First-principles data

[DFT-HSE06] luzonite-type AlGa3As4, C interstitial, an ordered alloy (remark: a lower state may be missing; this method missed its lab check on levels): E_ZPL (hole capture, initial charge -1) = 1.04 eV, Franck–Condon shift for hole capture at charge -1 = 0.36 eV, mean phonon energy of the q → q + 1 hole-capture transition with q = -1 = 38 meV, lower bound on the Huang–Rhys factor S for hole capture in charge state -1 = 9.6, classical nonradiative hole-trapping barrier (defect charge -1 before capture) = 0.31 eV, peak emission energy Eem for hole capture at charge -1 (if radiative) = 0.67 eV
[r2SCAN+rVV10+SOC] Re substituting for Mo next to O substituting for Se in free-standing single-layer 2H-MoSe2 (remark: such values missed their lab check): ε(+1/0) − Ev = 0.85 eV, Ec − ε(+1/0) = 0.61 eV, (+1/0) transition level referenced to vacuum = -4.63 eV, ε(0/−1) − Ev = 1.67 eV, Ec − ε(0/−1) = -0.21 eV, (0/-1) transition level referenced to vacuum = -3.81 eV
[r2SCAN+rVV10 on rescaled PBEsol geometries] Pt [Fm-3m], step along [011] on the (100) surface, unreconstructed, one layer high, from the vicinal (11 -1 1) surface with terraces 15.2 Å wide (remark: this method missed its lab check; not converged with the slab's thickness or the k-mesh): step formation energy E_step per unit cell along the step = 37 meV, step energy per unit length = 13.1 meV/Å
[DFT-r2SCAN] Mo3Si (trimolybdenum silicide) [Pm-3n, no. 223], Cr3Si-type structure, in tension along [110], other stresses relaxed: transverse strain along [001] at 15% tensile strain = -2.7 %, transverse strain along [001] at 17.5% tensile strain = -3.2 %
[DFT-PBEsol] Si(100)-(2×1), with one H on each dimer atom, band of the scissor of BH2 bonded to B (one mode per cell) at the reacting site after the step Si-H* + B2H6 → Si-B2H5* + H2, 1.2 nm² cell (remark: not checked against measurements; the product may have lower forms; rough, from few k-points): infrared intensity per cell, sum of the two in-plane polarizations = 45 km/mol
[HSE06 on r2SCAN+rVV10 geometries] layered hexagonal AlN alloyed with B and Gd (12.5% and 12.5% of the cation sublattice, respectively), flat layers imposed, stress-free, one quasi-random Al36B6Gd6N48 cell (remark: not checked against measurements; 4f levels left out): E_VBM − E_VBM(wurtzite), aligned at the anions = 0.47 eV, conduction band minimum relative to that of the wurtzite phase, anion-aligned = -0.08 eV
[DFT-r2SCAN] amorphous GaZnO_x (Ga/Zn = 1/5), O atom (bonded to 2 Ga and 2 Zn; 3.23 Å from the defect) at an O vacancy holding one H (charge -1; as H on metal; the missing O was bonded to 4 Zn; nearest metals Zn at 1.6 Å, Zn at 1.7 Å, Zn at 1.7 Å, Zn at 2.2 Å and Zn at 3.5 Å) (remark: not checked against measurements; a learned potential made the glass; metals trap two of the electrons, and in HSE06 such forms are almost never as stable as charge +1; without the cell's charged background, about 0.2 eV higher per unit of positive charge; with the core hole its sign may differ): initial-state O 1s binding energy relative to the average for oxygen in the defect-free film = 0.46 eV, initial-state O 1s core-level shift (CLS) from the same atom's binding energy in the pristine structure = -0.26 eV
[LAK with a full core hole on r2SCAN geometries] amorphous InZnO_x (In/Zn = 1/1), O atom (neighbours In at 2.05 Å (which has 5 O), Zn at 2.16 Å (5 O), In at 2.18 Å (6 O), In at 2.22 Å (6 O)), defect-free, quenched sample 6, 1 eV broadening, energy scale calibrated to ZnO's measured peak (remark: not checked against measurements; a learned potential made the glass): O K-edge absorption cross section at the 1st of 4 peaks = 0.93 Mb, σ_abs at O K-edge peak 2 of 4 = 0.78 Mb, absolute height of the 3rd of 4 oxygen K-edge absorption peaks = 0.57 Mb, σ_peak (O K-edge, peak 4 of 4) = 0.38 Mb
[rev-vdW-DF2] AlH(CH3)2* dissociation into Al(CH3)2* and H* on Al-terminated RuAl(100) with 5.6 preadsorbed Cl atoms per nm², 1.07 nm² cell (remark: the barrier may be too high, as the path starts above the reactants' lowest state; the search may have missed a lower arrangement of the layer): dTS(Al-H), breaking bond = 3.07 angstrom, modulus of the imaginary harmonic frequency of the transition structure on a rigid slab = 256 cm-1, q_Bader(ads) at the TS = -0.11 e, zero-point energy correction to the forward activation energy = -0.06 eV
[PBEsol ΔSCF on r2SCAN+rVV10 geometries] adsorbate-free Al (111) facet, surface Al atom (bonded to 9 Al, and to Cl of the adsorbate; 0.2 Å above the adsorbate-free surface's top heavy atom) beside the adsorbed product of the step SiH2Cl* → SiH2* + Cl* (earlier: SiH2Cl2 dissociates at its bond to Cl), coverage 0.91 per nm² (remark: its lab check passed, but had no case like this; the product may have lower forms): Al 2p3/2 core-level binding energy (CLBE, Fermi-level reference, aligned to one measured peak) = 73.02 eV, XPS chemical shift of Al 2p3/2 from the substrate component = 0.38 eV
[binary-encounter-Bethe (BEB) theory on G0W0 levels//ωB97X-D3(BJ)] gaseous SiH2(C2H4), name: (ethylene)dihydridosilicon (remark: this method missed its lab check): peak electron-impact total ionization cross section (TICS) = 10.1 Å²
[PBEsol ΔSCF on r2SCAN+rVV10 geometries] amorphous InGaZnO4 with 6.9 OH groups/nm², surface O atom (bonded to Zn and Ga, and to Hf of the adsorbate; 0.5 Å below the adsorbate-free surface's top heavy atom) beside reacted Hf(NEtMe)4 (turned into C12H33HfN4 (with H from the slab, on Ga and O)), coverage 0.43 per nm² (remark: its lab check passed, but had no case like this; one small patch, and a learned potential made the glass; the surface is metastable, as it has a lower form; other products may be lower): O 1s core ionization energy (relative to the vacuum level of the surface with no adsorbate, calibrated using one experimental peak) = 534.56 eV, XPS chemical shift of O 1s from the substrate component = -0.08 eV
[DFT-r2SCAN] A-type lanthanum sesquioxide, substitutional vanadium impurity at the La site, net spin 2 μB at charge 0 and 3 μB at charge -1 (remark: such values missed their lab check): E(q = 0, Req of q = -1) − E(q = 0, Req of q = 0) = 2.07 eV
[r2SCAN+rVV10] antiparallel bilayer of GaSe-type InS on SnSe2 midway between AbC AccA and AbC BaaB stacking, sites lettered from the bottom, anions in capitals, strained to a common lattice (remark: not checked against measurements): energy relative to AbC AccA stacking = 18.53 meV per unit cell, interlayer distance between facing atomic planes = 3.231 angstrom, ΔV (top vacuum − bottom vacuum) = -2.8 mV
[r2SCAN ΔSCF on r2SCAN+rVV10 geometries] AlN(0001) surface with 3/4 of the topmost Al atoms terminated by OH and the remaining 1/4 by H2O, N atom (in C2H8N, which has no bond to the surface; bonded to 2 H and 2 C; donating 2 H bonds to O) of reacted HNMe2 (turned into C2H8N (with H from the slab, with no bond to the surface)), coverage 1.00 per nm² (remark: its lab check passed, but had no case like this; the slab has an unscreened polarization field; the surface is metastable, as it has a lower form; the slab's own field lowers the top's lines by roughly 0.55 eV against the substrate's; other products may be lower): N 1s core ionization energy (relative to the vacuum level of the surface with no adsorbate, calibrated using one experimental peak) = 406.36 eV, XPS chemical shift of N 1s from the substrate component = 4.57 eV, initial-state contribution to the N 1s core-level shift relative to the substrate peak = 3.10 eV
[DFT-HSE06] rutile titanium(IV) oxide [P4_2/mnm, no. 136], substitutional Ag impurity at the Ti site, charge -2, spin 1/2, about C2h symmetry, nucleus: Ti with 6 O at 1.87 to 2.05 Å, 3.49 Å from the atom with the most spin, mean of 2 alike (remark: hardly checked against measurements for such a metal): ⁴⁷Ti hyperfine matrix eigenvalue with the smallest absolute value = -0.04 MHz, ⁴⁷Ti hyperfine matrix eigenvalue with the second-largest absolute value = 0.57 MHz, principal value of A(⁴⁷Ti) with the largest magnitude = -0.91 MHz, a_iso^core(⁴⁷Ti) = 0.61 MHz
[DD-r2SCAN] C (carbon) [Fd-3m, no. 227], substitutional Ti, net spin 0 μB at charge 0 and 1 μB at charge -1: ε(0/−1) − Ev = 4.27 eV, Ec − ε(0/−1) = 1.31 eV
[ωB97M-V//r2SCAN+rVV10] amorphous SiO2 with 1.4 free OH per nm², reaction Si* + 2 In(CH3)3(g) → [2 In in Si's place, with 2 CH3 adsorbed]* + Si(CH3)4(g) at a top Si atom (originally bonded to 4 O), 1.45 nm² cell (remark: not checked against measurements; a state may be metastable; another Si also takes a fifth neighbour, which the equation doesn't show; one patch of a glass that a learned potential made; the site is in a strained three-membered ring; the surface is metastable, as it has a lower form): energy change of the conversion reaction = -1.76 eV
[r2SCAN+rVV10] monoclinic diarsenic triselenide, substitutional I impurity at the Se site, on the 4e site with 2 As neighbours at a mean 2.43 Å: shortest I–As bond length, q = +1 = 2.67 angstrom, off-center distance of the I dopant, charge state +1 = 0.19 angstrom, shortest I–As bond length, q = 0 = 2.68 angstrom, off-center distance of the I dopant, charge state 0 = 0.35 angstrom
[r2SCAN-D4//ωB97X-D3(BJ)] exchange reaction GeCl4(g) + In(CH3)3(g) → GeCl3CH3(g) + In(CH3)2Cl(g) (remark: not checked against measurements): 298 K activation enthalpy for the singlet channel measured from the separated-reactant asymptote = 56.7 kJ mol⁻¹
[r2SCAN-D4/SMD//B3LYP-D4] breaking of the silicon–germanium bond of Si(OH)3-GeH3, a cluster mimicking SiGe, by the F⁻ anion with the NH4⁺ cation in water, 3 further explicit waters, etchant at 1 mol/L, its parts already together, associative path (remark: this method missed its lab check): complexation free energy at 25 °C (reactant complex minus separated reactants) = 9.6 kJ mol⁻¹, free energy of the Si–F bond-forming transition state TS1 relative to the isolated reactants at 25 °C = 32.7 kJ mol⁻¹, Gibbs free energy of the first intermediate (adduct) relative to the separated reactants at 25 °C = 24.2 kJ mol⁻¹, Gibbs free energy change ΔG on going from the separated reactants to the second TS (Si–Ge scission) at 25 °C = 33.8 kJ mol⁻¹, Gibbs free energy change at 25 °C from the separated reactants to the second intermediate, with the bond broken and a new group bonded to the central atom = 2.4 kJ mol⁻¹, Gibbs energy ΔG of transition state 3 (hydrogen transfer step) with respect to infinitely separated reactants at 25 °C = 3.8 kJ mol⁻¹
[DFT-r2SCAN] GaN (gallium mononitride), B-N pair (B_Ga–N_i), charge +1, Cs symmetry, local vibrational mode: the 5th highest of 8, in a phonon gap (remark: its lab check passed, but had no case like this): wave number within the harmonic approximation = 478 cm-1, ν̃_harm (¹⁴N → ¹⁵N at the defect's N) = 475 cm-1, harmonic vibrational frequency with the defect's ¹¹B replaced by ¹⁰B = 480 cm-1
[DFT-r2SCAN] TiAl (titanium monoaluminide) [P4/mmm, no. 123], (100) face, L10 structure, 15.9 Å slab, relaxed in the 1×1 cell, cut between atomic planes 1.99 Å apart, with Ti and Al outermost on both sides, for the Al atom 1.95 Å below the outermost atom (remark: r2SCAN probably overstates the clean faces' magnetism): outward displacement from the ideal bulk position = 0.02 angstrom, lateral displacement relative to the bulk-terminated position = 0.00 angstrom, partial charge from Bader analysis = -0.67 e, minimum Al-Al distance = 2.784 angstrom, atomic magnetic moment = 0.02 μB
[RPBE//rev-vdW-DF2] AlClI2* → AlClI* + I* on the Al-terminated Ni2Al3(10-11) surface: activation energy from the adsorbed reactant = 0.25 eV, transition-state energy relative to the gas-phase reactant = -1.71 eV